Relaxed structures from a DFT study of the reaction N-H* + Ti(OiPr)4 → N-Ti(OiPr)3* + iPrOH (first ligand exchange) on TiN(111), with a full layer of NH in the places of the next N

They can include metastable forms and reference structures, such as a clean host or a free molecule. Learned potentials proposed many of the starting structures, and made any amorphous part.

A slab (C9H32N48O15Ti49), relaxed in r2SCAN+rVV10 with the first 48 atoms held:
153
Lattice="10.3475 0 0 -5.1737 8.9612 0 0 0 30" pbc="T T F"
O 1.725 0 6
O 6.898 0 6
O -0.862 1.494 6
O 4.312 1.494 6
O 1.725 2.987 6
O 6.898 2.987 6
O -0.862 4.481 6
O 4.312 4.481 6
O -3.449 5.974 6
O 1.725 5.974 6
O -0.862 7.468 6
O 4.312 7.468 6
Ti 3.449 0 6.95
Ti 8.623 0 6.95
Ti 0.862 1.494 6.95
Ti 6.036 1.494 6.95
Ti -1.725 2.987 6.95
Ti 3.449 2.987 6.95
Ti 0.862 4.481 6.95
Ti 6.036 4.481 6.95
Ti -1.725 5.974 6.95
Ti 3.449 5.974 6.95
Ti -4.312 7.468 6.95
Ti 0.862 7.468 6.95
N 0 0 8.17
N 5.174 0 8.17
N 2.587 1.494 8.17
N 7.761 1.494 8.17
N 0 2.987 8.17
N 5.174 2.987 8.17
N -2.587 4.481 8.17
N 2.587 4.481 8.17
N 0 5.974 8.17
N 5.174 5.974 8.17
N -2.587 7.468 8.17
N 2.587 7.468 8.17
Ti 1.725 0 9.389
Ti 6.898 0 9.389
Ti -0.862 1.494 9.389
Ti 4.312 1.494 9.389
Ti 1.725 2.987 9.389
Ti 6.898 2.987 9.389
Ti -0.862 4.481 9.389
Ti 4.312 4.481 9.389
Ti -3.449 5.974 9.389
Ti 1.725 5.974 9.389
Ti -0.862 7.468 9.389
Ti 4.312 7.468 9.389
N 3.451 0.001 10.612
N 8.623 0.001 10.611
N 0.863 1.493 10.61
N 6.035 1.495 10.612
N 3.45 2.988 10.612
N 8.622 2.987 10.612
N 0.862 4.48 10.61
N 6.036 4.481 10.612
N -1.724 5.974 10.611
N 3.449 5.975 10.609
N -4.309 7.468 10.611
N 0.862 7.469 10.611
Ti 0.002 0.002 11.833
Ti 5.178 0.002 11.839
Ti 2.588 1.493 11.834
Ti 7.758 1.491 11.837
Ti 0.002 2.986 11.83
Ti 5.174 2.986 11.838
Ti -2.586 4.482 11.834
Ti 2.588 4.486 11.831
Ti 0.001 5.975 11.833
Ti 5.169 5.976 11.832
Ti -2.585 7.467 11.834
Ti 2.587 7.469 11.829
N 1.724 2.985 13.048
N -0.863 4.481 13.049
N 1.727 5.976 13.045
N 4.309 7.466 13.046
N 1.726 0 13.051
N 6.898 0.001 13.054
N 4.313 1.495 13.057
N 9.485 1.487 13.05
N 6.896 2.987 13.054
N 4.307 4.488 13.053
N -3.446 5.974 13.05
N -0.856 7.467 13.053
Ti 3.453 0.005 14.288
Ti 0.857 1.485 14.294
Ti 6.035 1.5 14.302
Ti -1.724 2.987 14.28
Ti 3.441 2.993 14.287
Ti 0.859 4.476 14.267
Ti 6.037 4.491 14.288
Ti -1.712 5.975 14.299
Ti 3.447 5.97 14.294
Ti -4.306 7.467 14.274
Ti 0.867 7.468 14.281
Ti 3.448 8.955 14.28
N 0.001 0 15.346
N 7.765 1.497 15.348
N -0.003 5.972 15.344
N 5.179 5.971 15.344
N 5.17 0.001 15.356
N 2.585 1.494 15.359
N 0 2.986 15.351
N 5.172 2.992 15.356
N -2.585 4.48 15.357
N 2.583 4.476 15.354
N -2.588 7.469 15.355
N 2.588 7.466 15.414
H 0.152 5.936 16.348
H 2.576 1.51 16.374
H 7.821 1.485 16.359
H 0.026 2.997 16.365
H 5.113 3.087 16.365
H 2.483 4.521 16.365
H 7.754 4.46 16.372
H 5.137 6.087 16.352
H -2.562 7.452 16.369
H 0.012 8.918 16.369
H 5.152 8.857 16.356
Ti 2.596 7.46 17.277
H 6.06 1.645 17.489
O 1.667 5.991 17.899
O 4.324 7.393 17.893
H -0.55 4.556 18.001
H -3.655 8.602 17.977
H 6.634 6.055 18.059
O 1.769 8.865 18.059
C 6.38 1.142 18.412
H 8.294 2.148 18.44
H 4.418 0.308 18.744
H 0.789 3.614 18.686
H 0.328 0.573 18.9
C 0.113 4.456 18.864
C -4.241 8.625 18.902
H 5.357 5.239 18.979
C 6.024 6.104 18.967
C 5.213 7.394 18.982
C 7.431 2.004 19.096
C 0.919 5.731 19.07
H 0.223 6.57 19.231
C 5.154 0.909 19.283
H 7.023 2.987 19.344
H 4.689 1.86 19.555
H -0.496 4.233 19.743
H -3.552 8.666 19.749
H 6.688 6.048 19.833
H 4.636 7.439 19.919
H 7.776 1.523 20.015
H 2.573 4.829 20.11
H 5.434 0.379 20.197
C 1.85 5.633 20.268
H 2.397 6.569 20.4
H 1.293 5.427 21.185

A slab (C9H32N48O15Ti49), relaxed in r2SCAN+rVV10 with the first 48 atoms held:
153
Lattice="10.3475 0 0 -5.1737 8.9612 0 0 0 30" pbc="T T F"
O 1.725 0 6
O 6.898 0 6
O -0.862 1.494 6
O 4.312 1.494 6
O 1.725 2.987 6
O 6.898 2.987 6
O -0.862 4.481 6
O 4.312 4.481 6
O -3.449 5.974 6
O 1.725 5.974 6
O -0.862 7.468 6
O 4.312 7.468 6
Ti 3.449 0 6.95
Ti 8.623 0 6.95
Ti 0.862 1.494 6.95
Ti 6.036 1.494 6.95
Ti -1.725 2.987 6.95
Ti 3.449 2.987 6.95
Ti 0.862 4.481 6.95
Ti 6.036 4.481 6.95
Ti -1.725 5.974 6.95
Ti 3.449 5.974 6.95
Ti -4.312 7.468 6.95
Ti 0.862 7.468 6.95
N 0 0 8.17
N 5.174 0 8.17
N 2.587 1.494 8.17
N 7.761 1.494 8.17
N 0 2.987 8.17
N 5.174 2.987 8.17
N -2.587 4.481 8.17
N 2.587 4.481 8.17
N 0 5.974 8.17
N 5.174 5.974 8.17
N -2.587 7.468 8.17
N 2.587 7.468 8.17
Ti 1.725 0 9.389
Ti 6.898 0 9.389
Ti -0.862 1.494 9.389
Ti 4.312 1.494 9.389
Ti 1.725 2.987 9.389
Ti 6.898 2.987 9.389
Ti -0.862 4.481 9.389
Ti 4.312 4.481 9.389
Ti -3.449 5.974 9.389
Ti 1.725 5.974 9.389
Ti -0.862 7.468 9.389
Ti 4.312 7.468 9.389
N 3.448 0.007 10.609
N 0.862 1.492 10.609
N 6.035 1.496 10.609
N 3.452 2.996 10.614
N 8.623 2.98 10.61
N 0.861 4.479 10.611
N 6.038 4.481 10.613
N -1.731 5.975 10.609
N 3.451 5.974 10.614
N -4.308 7.467 10.613
N 0.861 7.47 10.611
N 3.453 8.953 10.613
Ti 0.005 0.002 11.834
Ti 5.167 0.015 11.843
Ti 2.587 1.511 11.822
Ti 7.761 1.476 11.819
Ti -0.005 2.974 11.845
Ti 5.183 2.987 11.832
Ti -2.577 4.471 11.826
Ti 2.574 4.494 11.842
Ti -0.008 5.974 11.818
Ti 5.184 5.974 11.841
Ti -2.575 7.479 11.827
Ti 2.578 7.457 11.84
N 6.894 0.006 13.043
N 1.719 2.982 13.047
N -0.86 4.477 13.038
N -3.435 5.972 13.046
N -0.861 7.471 13.038
N 4.305 1.501 13.055
N 9.477 1.486 13.056
N 6.891 2.997 13.052
N 4.316 4.486 13.053
N 1.742 5.975 13.072
N 4.316 7.464 13.052
N -3.455 8.951 13.053
Ti 8.627 0.014 14.242
Ti 3.45 2.975 14.238
Ti 0.846 4.46 14.247
Ti -1.732 5.971 14.229
Ti 0.849 7.486 14.235
Ti 3.453 0 14.29
Ti 0.86 1.506 14.305
Ti 6.029 1.481 14.302
Ti 8.62 2.984 14.284
Ti 6.013 4.516 14.37
Ti 3.532 5.979 14.361
Ti 6.018 7.436 14.357
N 5.168 0.004 15.343
N -0.009 2.985 15.345
N 5.185 5.975 15.282
N 10.341 0.004 15.361
N 2.585 1.509 15.358
N 7.755 1.476 15.358
N 5.162 2.983 15.361
N -2.564 4.481 15.357
N 2.545 4.534 15.429
N 0.05 5.963 15.414
N 2.538 7.424 15.436
N -2.561 7.464 15.357
H -0.571 6.039 16.224
H 0.04 3.199 16.34
H 2.846 4.021 16.259
H 2.757 7.976 16.266
H 0.083 8.741 16.337
H -0.015 0.063 16.375
H 2.647 1.45 16.37
H 7.773 1.534 16.372
H 5.16 2.914 16.375
H -2.571 4.501 16.373
H -2.584 7.442 16.372
Ti 1.637 5.978 16.91
H 4.816 7.068 17.326
H 0.866 1.849 17.685
O 0.661 7.374 17.703
O 0.927 4.523 17.847
H 5.429 4.775 17.806
O 3.142 6.082 17.914
C 4.405 6.608 18.236
H 2.604 3.478 18.418
H 4.724 0.659 18.559
C 5.331 5.473 18.641
C 0.846 2.272 18.692
C 1.555 3.62 18.736
H -1.807 7.504 18.723
H 6.325 5.853 18.89
H 6.445 0.641 18.979
H -0.198 2.388 18.997
C 0.316 7.662 19.038
H 3.566 8.447 19.001
H -1.014 5.969 19.137
C 5.471 0.212 19.223
C -1.039 7.039 19.349
C 4.251 7.659 19.324
H 1.327 1.566 19.373
H 4.93 4.945 19.51
H 5.216 8.115 19.557
H 1.072 7.23 19.712
C 1.567 4.197 20.144
H 2.079 5.158 20.147
H 3.85 7.212 20.237
H 5.223 0.481 20.253
H -1.315 7.185 20.396
H 0.542 4.34 20.495
H 2.08 3.524 20.835
